Calculated properties

With r2SCAN+rVV10 with HSE06 band edges, we obtain for a SnSe/MoSeS van der Waals heterostructure (remark: this method failed a lab check: barrier for holes) a hole barrier from the lower sheet into the upper of -1.397 eV.

With r2SCAN with HSE06 band edges, we obtain for ScGe on AlP(110) (remark: this method failed its lab check) an electron barrier of 0.87 eV and a hole barrier of 1.38 eV.

With r2SCAN+rVV10 with HSE06 band edges, we obtain for Ir(001) on GeO2(0001) (quartz structure) an electron barrier of 1.07 eV.

With r2SCAN+rVV10 with HSE06 band edges, we obtain for P63/mmc InSe(0001) on F-43m GaAs(111)B a valence offset (film less substrate) of -1.38 eV and a conduction offset (film less substrate) of -1.57 eV.